trigonal Mg1 O6 Zn5 in P3m1, ε_[1-100] = -2%, uniaxial / HSE06@PBE / calculated E_gap 2.77 eV
MoZr2Se6 in C2/m / HSEsol (remark: not the ground state) / calculated E_gap 0.00 eV
tetragonal ordered Ta0.5Nb0.5Ru3 in P4/mmm, ε_[100] = +1.5%, uniaxial / PET-OMat-S (machine-learned potential) / atomic volume 14.9 Å^3/atom
monoclinic Ag6 Cr1 Ge1 S8 in Pm, +2% biaxial strain parallel to (010) / PET-OMAD-S (machine-learned potential) / atomic volume 21.3 Å^3/atom
orthorhombic S1 Te2 Zn3 in C222, +1.2% biaxial strain parallel to (001) / PBEsol / reciprocal of the direction-averaged inverse hole effective mass 0.223 m_0 / strain energy 1.376 meV/atom / mean in-plane stress (negative in compression) 0.864 GPa
hexagonal Nb1 P1 in P-6m2 / PBEsol / theoretical density 6.606 g/cm³ / average nearest-neighbor distance 2.523 Å / unit cell dimension a 3.290 Å / c-axis lattice parameter 3.321 Å / shortest Nb nearest-neighbor distance 2.523 Å; vs measured: Nb1 P1 (tetragonal, I41md): density 6.5 g/cm³ (298 K)
wurtzite ZnO, ε_[1-100] = +2%, uniaxial / PW91 / electron band mass 0.16 m_0; vs measured: unstrained ZnO (P63mc): electron mass 0.28 m_e (density-of-states)
orthorhombic Al2 As1 In2 Sb3 in Imm2, at 2 gigapascals / r2SCAN / unit cell dimension a 5.683 Å / unit-cell edge length b 5.778 Å / c-axis lattice parameter 11.76 Å / theoretical density 6.224 g/cm³ / average nearest-neighbor distance 2.730 Å / shortest Sb–neighbor distance in the first coordination shell 2.740 Å
Ge-III, ε_[110] = +1.5%, uniaxial / Tersoff (force field) / strain energy 1.006 meV/atom / longitudinal stress in uniaxial tension (+) or compression (−) 0.988 GPa
γ-Ge3N4 in Fd-3m, -0.75% biaxial strain parallel to (001) / PBEsol / strain energy 1.467 meV/atom / mean in-plane stress (negative in compression) -3.108 GPa
trigonal S1 Sn6 in P-31c, -1% biaxial strain parallel to (0001) / rev-vdW-DF2 / unit cell dimension a 6.208 Å / c-axis lattice parameter 10.91 Å / theoretical density 6.785 g/cm³ / average nearest-neighbor distance 2.846 Å / shortest S–neighbor distance in the first coordination shell 2.846 Å / longest S–X distance (X = first-shell neighbor) 2.846 Å
quartz-type AlAsO4 / PW91 (remark: doubtful: it includes the strain energy of another functional's geometry) / ΔHf -1.96 eV atom⁻¹; vs measured: formation enthalpy -1431.1 kJ/mol (298.15 K)
cubic Fe1 Te3 Y1 in Pm-3m / PET-OMat-S (machine-learned potential) / atomic volume 27.5 Å^3/atom
alpha-Mg / r2SCAN+D3(BJ) / electronic density of states near the Fermi level (within about 0.2 eV) 0.380 states/eV per atom
tetragonal C3 Hf2 W1 in I4/mmm / PET-OMat-S (machine-learned potential) (remark: without LO-TO splitting) / ω_max(Γ) 675 cm⁻¹
trigonal As3 Ga3 N4 Sb2 in P3m1, at 1 gigapascals / r2SCAN / electronic density of states near the Fermi level (within about 0.4 eV) 0.315 states/eV per atom